* Nb2Mn3Ge in R-3m, neutral Ge-on-Nb antisite, 24-atom cell: HSEsol near-Fermi-level density of states (DOS, window half-width ≈ 0.4 eV) 0.599 states/eV per atom, spin polarization near the Fermi level 18.19 %, largest atomic spin magnetic moment 3.511 μ_B
* Rh$_4$La$_2$Ge$_3$Si in P$\bar{4}$m2, #115, neutral Ge antisite on the Rh site ($\mathrm{Ge_{Rh}}$) (site 1 of 3), 40 atoms per supercell: DFT (r2SCAN) near-Fermi-level density of states (DOS, window half-width ≈ 0.4 eV) 0.585 states/eV per atom
* Y2Sc2CSb2 in I4/mmm: DFT (LDA) near-Fermi-level density of states (DOS, window half-width ≈ 0.4 eV) 0.718 states/eV per atom
* Mo$_2$NbSe$_2$Te$_4$ in P3m1, #156, I substituting for Te ($\mathrm{I_{Te}}$) (site 3 of 4), substitution level 1/16: hybrid DFT (HSE06) (remark: doubtful: the cells may differ in a second way, such as a distortion that only some of them made, so their differences needn't come from the stated change) near-Fermi-level density of states (DOS, window half-width ≈ 0.4 eV) 0.301 states/eV per atom
* Hf5TaC2 in P3m1, N substituting for C (next to 3 Hf and 3 Ta), 25% N: DFT (LDA) near-Fermi-level density of states (DOS, window half-width ≈ 0.4 eV) 0.813 states/eV per atom
* Ru$_4$Ca$_4$B$_3$C in I4mm, #107: DFT (LDA) near-Fermi-level density of states (DOS, window half-width ≈ 0.4 eV) 0.543 states/eV per atom
* GaTi$_4$GeN$_2$ in P$\bar{6}$m2, #187: DFT (r2SCAN) near-Fermi-level density of states (DOS, window half-width ≈ 0.4 eV) 0.473 states/eV per atom
* AgNbSe3 in Cmcm: DFT (r2SCAN) near-Fermi-level density of states (DOS, window half-width ≈ 0.4 eV) 0.122 states/eV per atom
* W$_3$NbSe$_8$ in Pmm2, #25, As substituting for Se ($\mathrm{As_{Se}}$) (site 2 of 4), substitution level 1/16: r2SCAN+D3(BJ) near-Fermi-level density of states (DOS, window half-width ≈ 0.4 eV) 0.382 states/eV per atom
* W$_2$Nb$_2$S$_5$Te$_3$ in Cm, #8, Cl substituting for S ($\mathrm{Cl_{S}}$) (site 2 of 5), substitution level 1/10: DFT (LDA) (remark: doubtful: the cells may differ in a second way, such as a distortion that only some of them made, so their differences needn't come from the stated change) near-Fermi-level density of states (DOS, window half-width ≈ 0.4 eV) 0.374 states/eV per atom
* Cu$_4$PdY$_5$ in P4/mmm, #123, neutral Pd antisite on the Cu site ($\mathrm{Pd_{Cu}}$) (site 2 of 2), 40 atoms per supercell: hybrid DFT (HSE06) near-Fermi-level density of states (DOS, window half-width ≈ 0.4 eV) 0.538 states/eV per atom
* In$_2$Ir$_2$Sr in P4/nmm, #129, neutral Ir vacancy ($\mathrm{V_{Ir}}$) (4-fold site), 30 atoms per supercell: HSE12s near-Fermi-level density of states (DOS, window half-width ≈ 0.4 eV) 0.371 states/eV per atom